Computed values

[HSE06-D3(BJ)//r2SCAN+rVV10] otherwise H-covered Si(110), reaction Ga(CH3)3(g) → Ga(CH3)2* + CH3* (dissociative adsorption) at two bonded surface atoms (bare Si and bare Si), 1.25 nm² cell (remark: not checked against measurements): pre-reaction adsorption energy, negative when bound = -0.78 eV, ΔE_rxn from the separated reactants to the product = -3.00 eV
[RPBE//r2SCAN+rVV10] (101) surface of α-cristobalite SiO2 with a single-silanol density of 4.9 nm⁻², etch step (*O)2SiF2 + HBr(g) → (*O)SiBrF2 + *OH (HBr breaking the Si-O back bond; once the site has reacted with 1 HF), periodic slab with a lateral area of 1.63 nm² (remark: not checked against measurements): initial-state adsorption energy Ead (negative for binding) = -0.05 eV, reaction energy ΔEr (product relative to isolated reactants) = 0.75 eV, reaction energy E_rxn of product formation at the best site located, referenced to infinitely separated reactants = 0.37 eV